First-principles data

* InGa2P2Sb (space group Imm2): PET-OMAD-S (machine-learned potential) formation energy -0.20 eV atom⁻¹
* cubic Fe1 Ir1 Ta1 Zn1 (space group F-43m): MS-B86bl formation energy -0.36 eV atom⁻¹
* CsCoO2 (space group P4/nmm): DFT (r2SCAN) (remark: not the ground state) formation energy -1.34 eV atom⁻¹
* CsRb2Ir3O6 (space group Cm): MACE-MPA-0 (machine-learned potential) formation energy -0.88 eV atom⁻¹